## CoMnSe$_2$ (I$\bar{4}$2d)
PBEsol results
net spin moment: 0.5 μB per atom

## YCo$_2$B$_6$ (C2/m)
PBE results
net spin moment: 0.0 μB per atom

## NaRh$_2$GaP (Cmcm)
r2SCAN+rVV10 results
net spin moment: 0.0 μB per atom

## YCrN$_2$ (R$\bar{3}$m)
r2SCAN+rVV10 results
net spin moment: 0.0 μB per atom

## Fe$_2$MnSb (Cmcm)
r2SCAN results
net spin moment: 0.0 μB per atom

## Ga$_8$O$_{11}$ (C2/m)
r2SCAN results
net spin moment: 0.0 μB per atom

## cubic BaSO$_4$
HSE06 results
net spin moment: 0.0 μB per atom

## BaMgAsF (P4/nmm)
r2SCAN results
net spin moment: 0.0 μB per atom

## CNCl (Pmmn)
PBE+D3 results
net spin moment: 0.0 μB per atom

## PbTa$_3$S$_6$ (P6$_3$/mcm)
r2SCAN results
net spin moment: 0.0 μB per atom

## CsFeHfTe$_4$ (Cm)
r2SCAN results
net spin moment: 0.0 μB per atom

## ThRhGe (Cmcm)
r2SCAN results
net spin moment: 0.0 μB per atom

## LaMg4Pt2 (P42/mnm)
PBE results
net spin moment: 0.0 μB per atom

## K$_2$BaO$_2$ (I$\bar{4}$2d)
HSE06 results
net spin moment: 0.0 μB per atom

## CaPt$_3$As$_2$ (Imma)
r2SCAN results
net spin moment: 0.0 μB per atom

## FeCo$_2$Be (Fm$\bar{3}$m)
r2SCAN results
net spin moment: 1.3 μB per atom

## Ce$_2$In (P6$_3$/mmc)
r2SCAN results
remark: the magnetic order is undecided
net spin moment: 0.0 μB per atom

## Sr$_8$YNi (P$\bar{3}$m1)
r2SCAN results
net spin moment: 0.0 μB per atom

## Cs$_3$TlF$_6$ (Fm$\bar{3}$m)
r2SCAN results
net spin moment: 0.0 μB per atom

## perovskite RbMnF$_3$
PBE results
net spin moment: 0.0 μB per atom

## Cs$_3$IO$_2$(IO$_3$)$_2$ (Cm)
r2SCAN+rVV10 results
net spin moment: 0.0 μB per atom

## Rb$_2$MnP$_2$O$_7$ (Cm)
r2SCAN+U results
net spin moment: 0.0 μB per atom

## DyPt2ZnSi (P4/nmm, #129)
PBE results
remark: 4f moments left out
net spin moment: 0.0 μB per atom

## Mn2NiAuAs2 (P-4m2)
r2SCAN results
net spin moment: 1.5 μB per atom

## Cs$_2$CuAuSe$_6$ (C2)
r2SCAN+rVV10 results
net spin moment: 0.0 μB per atom

## MoO$_2$Br$_2$ (Fmm2)
rev-vdW-DF2 results
net spin moment: 0.0 μB per atom

## BiNi$_3$O$_6$ (R3)
r2SCAN+U results
net spin moment: 0.1 μB per atom

## HgWO$_4$ (P$\bar{4}$2$_1$m)
r2SCANh results
net spin moment: 0.0 μB per atom

## SiAsH (Pna21)
r2SCAN results
net spin moment: 0.0 μB per atom

## Lu$_5$Os$_7$Ge$_6$ (Amm2)
r2SCAN results
net spin moment: 0.0 μB per atom

## CsCl-type PbS
r2SCANh results
net spin moment: 0.0 μB per atom

## PaFe (Cmcm)
r2SCAN results
net spin moment: 0.0 μB per atom